Simulation summary

CuPdF4 in Pc
functional: r²SCAN
upper-bound estimate of the polarization reversal barrier E$_{b}$: 391 meV per atom
polar well depth ΔE per atom (upper bound): -20.6 meV per atom
upper bound on the ideal switching field: 305 MV/cm
energy of the nonpolar reference structure relative to the polar phase: -20.6 meV per atom